At the HSE06 ΔSCF on r2SCAN geometries level, the vacancy–magnesium complex (V(O)–Mg(Sc)) in cubic Sc2O3 (charge +1, on the Sc site with 6 O at 2.08 to 2.16 Å, atom: Sc with 5 O at 1.97 to 2.10 Å, 2.3 Å from the defect) (remark: such values missed their lab check, which had only other elements) shows a core-level Sc 2p binding-energy shift (relative to the same site in the perfect crystal) of 0.20 eV and a core-level Sc 2p binding-energy shift (relative to the mean over Sc's sites in the perfect crystal) of 0.29 eV.